Computed values

Task: estimate the DFT-r2SCAN result for triclinic Au1 I7 Pb1 Sn1 (space group P1, #1).
Answer: mean interatomic distance between tin and its 8 nearest neighbouring atoms 3.441 Å